Simulation summary

Compound  Symmetry  Theory  Remark  Result
LuAg3Br6  P2_1/c  r²SCAN+rVV10  -  theoretical direct gap E_g^dir 2.77 eV
GdCo  I4_1/amd  r²SCAN  -  theoretical electronic band gap 0.0 eV
iron(II) oxide  Immm  r²SCAN+U  the magnetic order is undecided  net magnetization 0.0 μ_B/atom
YCoGaTe5  C2/m  r²SCAN+rVV10  -  cell volume per atom 29 Å^3/atom
TlLaTe2  R-3m  r²SCAN+rVV10  -  density 6.65 g/cc; decomposition energy ΔE_d (compound minus competing phases) -2 meV/atom; atomisation energy per atom 4.22 eV/atom
In2MoO6  Pbcn  r²SCAN+rVV10  -  heat of formation -2.0 eV/atom
MgB12H9  C2/m  r²SCAN  -  density 1.34 g/cc; decomposition energy ΔE_d (compound minus competing phases) -13 meV/atom; atomisation energy per atom 4.68 eV/atom
FeRhO2(SO4)  P-1  r²SCAN+U+rVV10  -  heat of formation -1.4 eV/atom